formula, functional, remark, result
Fm-3m MgO(100) on Cmce Ba2PdF6(100), r²SCAN+rVV10, -, ideal work of separation (W_sep) 0.862 J m⁻²; shortest nearest-neighbour distance across the interface 1.99 Å; interface dipole Δ -0.0699 eV
cubic LiZn(100) on top of hexagonal AlN(10-10), r²SCAN+rVV10, this method failed a lab check: work of separation, ideal work of separation (W_sep) 1.51 J m⁻²
Pnma PrScO3(100) on Pnma YScO3(001), r²SCAN+rVV10, -, ideal work of separation (W_sep) 2.91 J m⁻²; shortest nearest-neighbour distance across the interface 2.04 Å; interface dipole Δ 0.121 eV
hexagonal Ta2GaC(0001) on top of hexagonal BN(0001), r²SCAN+rVV10, this method failed a lab check: work of separation, ideal work of separation (W_sep) 0.740 J m⁻²
NaCl-type ErAs(100) on top of tetragonal TaRu(101), r²SCAN+rVV10, -, ideal work of separation (W_sep) 2.39 J m⁻²; shortest nearest-neighbour distance across the interface 2.57 Å; work function difference (ErAs minus TaRu) -0.599 eV
"cubic BaO(100) on top of cubic CaS(100), fit 2", r²SCAN+rVV10, -, ideal work of separation (W_sep) 0.427 J m⁻²; shortest nearest-neighbour distance across the interface 2.26 Å; interface dipole Δ -0.873 eV
hexagonal TaS2(0001) on top of TiSi2(111) (Fddd), r²SCAN+rVV10, -, ideal work of separation (W_sep) 0.785 J m⁻²; shortest nearest-neighbour distance across the interface 2.26 Å; work function difference (TaS2 minus TiSi2) 1.55 eV
hexagonal PbI2(0001) [4H polytype] on top of hexagonal MoTe2(0001), r²SCAN+rVV10, -, ideal work of separation (W_sep) 0.205 J m⁻²; shortest nearest-neighbour distance across the interface 3.88 Å; interface dipole Δ -0.0349 eV
"orthorhombic RuB2(001) on top of tetragonal SnO2(110), fit 4", r²SCAN+rVV10, this method failed a lab check: work of separation, ideal work of separation (W_sep) 2.07 J m⁻²
monoclinic La2SiO5(010) on top of tetragonal CdZnTe2(100) [zincblende (110)], r²SCAN+rVV10, -, ideal work of separation (W_sep) 0.821 J m⁻²; shortest nearest-neighbour distance across the interface 2.24 Å; interface dipole Δ -1.88 eV
cubic TiN(100) on top of cubic AuZn(110), r²SCAN+rVV10, -, ideal work of separation (W_sep) 1.49 J m⁻²; shortest nearest-neighbour distance across the interface 2.23 Å; work function difference (TiN minus AuZn) -2.07 eV
B1 KF(100) on top of cubic Si(100), r²SCAN+rVV10, -, ideal work of separation (W_sep) 0.520 J m⁻²; shortest nearest-neighbour distance across the interface 2.11 Å; interface dipole Δ -4.28 eV